DFT results

Sc2Cr2Co15 in R-3m; r²SCAN; plasma frequency: 2.71 eV; rms Fermi velocity: 1.98 ×10⁵ m/s; resistivity times mean free path: 17.2 ×10⁻¹⁶ Ω m²; lowest plasma frequency: 2.69 eV; highest plasma frequency: 2.71 eV; resistivity times mean free path along best axis: 17.2 ×10⁻¹⁶ Ω m²
MgWB4 in Immm; r²SCAN; mean Bader basin volume (Mg): 4.4 Å³; mean Bader basin volume (W): 13.1 Å³; mean Bader basin volume (B): 8.8 Å³
Ba2TaN3 in Cmce; r²SCAN; volume: 20 Å³/atom
MnNp3N6 in Cmc2_1; r²SCAN; nearest neighbours (Mn–N): 1.76 Å; nearest neighbours (Np–N): 2.21 Å
MnOF in R-3m; r2SCAN+U; mean Bader basin volume (Mn): 8.2 Å³; mean Bader basin volume (O): 11.7 Å³; mean Bader basin volume (F): 10.5 Å³
LaPdGa3Ge in I4mm; r²SCAN; plasma frequency: 4.02 eV; rms Fermi velocity: 5.85 ×10⁵ m/s; resistivity times mean free path: 19.1 ×10⁻¹⁶ Ω m²; lowest plasma frequency: 2.55 eV; highest plasma frequency: 4.58 eV; resistivity times mean free path along best axis: 14.9 ×10⁻¹⁶ Ω m²
Ta3FeB7 in Cmcm; r²SCAN; volume: 9 Å³/atom
ordered SrSn0.5Ge0.5 in P2_1/m; r²SCAN; states at the Fermi level per eV per atom of its element (Sr 4d): 0.36; states at the Fermi level per eV per atom of its element (Sn 5s): 0.030; states at the Fermi level per eV per atom of its element (Sn 5p): 0.20; states at the Fermi level per eV per atom of its element (Ge 4s): 0.032; states at the Fermi level per eV per atom of its element (Ge 4p): 0.21